According to vdW-DF-cx, alpha-VIr (space group Cmmm) has an E_form of -0.54 eV per atom. At the DFT-PBE level, spinel CoCr₂O₄ shows a cell length a of 8.346 angstrom. Experimentally, it has a = 8.32 Å (spinel).